Simulation summary

Q: What does SevenNet-l3i5 (machine-learned potential) give for Sc3ZnO in Pm-3m?
A: The incompressibility is 86 GPa.

Task: estimate the PET-OMAD-S (machine-learned potential) result for rhombohedral Al2O3 in R-3, no. 148.
Answer: incompressibility 194 GPa
In experiments on Al2O3 (corundum (α), R-3c), the bulk modulus is 254 GPa (300 K, ruby, 0.05 mol% Cr3+, to 9 GPa).

Q: What does PBEsol give for tetragonal Ti3RuCu4 in P4/mmm, no. 123?
A: The incompressibility is 177 GPa.

Q: What does rVV10 give for trigonal HfZrS3Te in P3m1, no. 156?
A: The incompressibility is 36 GPa.

Task: estimate the PBEsol result for trigonal CuIn2SnBi in P3m1, no. 156.
Answer: incompressibility 55 GPa

Q: What does PBEsol+D3 give for rhombohedral Te2P2Se in R-3m, no. 166?
A: The incompressibility is 52 GPa.

Q: What does PET-OMat-S (machine-learned potential) give for hexagonal Zn3GaAl in P63mc, no. 186?
A: The incompressibility is 62 GPa.

Q: What does HISS give for MgLuCu2 in Fm-3m?
A: The incompressibility is 71 GPa.